Simulation summary

DFT (r2SCAN) run on Fr₅CuO₂Po (P4/mmm), Sb_Po, 1 of 4 replaced finished: substitution energy = 2.05 eV
vdW-DF-cx run on AgVO3 (P1), Hg substituting for Ag (site 2 of 4), 1 in 8 (remark: doubtful: it includes the strain energy of another functional's geometry) finished: substitution energy = -0.05 eV
DFT (LDA) run on ordered Hf₀.₅Zr₀.₅S₁.₇₅Te₀.₂₅ (Pm), Se_S (site 3 of 7), 1 of 14 replaced (remark: doubtful: it includes the strain energy of another functional's geometry) finished: substitution energy = 0.59 eV
PET-OMat-S (machine-learned potential) run on Mg₂InSbN₄ (Pmn2₁), As_Sb, 1 of 4 replaced finished: substitution energy = -0.40 eV
DFT (r2SCAN) run on Cd3ZnS2Se2 (Cmm2), Sb substituting for Se, 1 in 8 finished: substitution energy = 2.55 eV
DFT (r2SCAN) run on NbNiGe (niobium nickel germanide) (I4/mmm), Ga_Ge, 1 of 10 replaced finished: substitution energy = 0.33 eV
hybrid DFT (HSE06) run on InGaNAs (Pmc2₁), Si_N, 1 of 8 replaced (remark: doubtful: it includes the strain energy of another functional's geometry) finished: substitution energy = 1.88 eV
hybrid DFT (HSE06) run on ordered InP₀.₃₇₅As₀.₂₅Sb₀.₃₇₅ (Cm), S_P (site 1 of 3), 1 of 9 replaced (remark: doubtful) finished: substitution energy = -0.06 eV
DFT-PBEsol run on Pd₃InAs (palladium indium arsenide) (P1), Ge_In (site 1 of 2), 1 of 6 replaced finished: substitution energy = 0.07 eV
DFT (LDA) run on La₂AlSi (lanthanum aluminum silicide) (Pmc2₁), As_Si, 1 of 8 replaced (remark: doubtful: it includes the strain energy of another functional's geometry) finished: substitution energy = -1.25 eV
PET-OMat-S (machine-learned potential) run on Mo-Rh compound MoRh₂ (Pnma), Pt_Rh (site 1 of 2), 1 of 16 replaced finished: substitution energy = -0.23 eV
hybrid DFT (HSE06) run on Sc6O5 (C2/m), F substituting for O (site 3 of 3), 1 in 15 finished: substitution energy = 2.13 eV
hybrid DFT (HSE06) run on K₂Mg₂AsBi (P4mm), Cu_Mg, 1 of 8 replaced (remark: doubtful: it includes the strain energy of another functional's geometry) finished: substitution energy = 1.72 eV
r²SCAN+rVV10 run on skutterudite RhAs₃, Co_Rh, 1 of 8 replaced finished: substitution energy = 0.86 eV
rVV10 run on NbMo₃S₇Se (Pm), Cr_Mo (next to 6 S), 1 of 6 replaced finished: substitution energy = 0.77 eV
DFT (r2SCAN) run on ordered Hg₀.₅Zn₀.₅Se₀.₂₅Te₀.₇₅ (R3m), P_Se, 1 of 4 replaced finished: substitution energy = 1.40 eV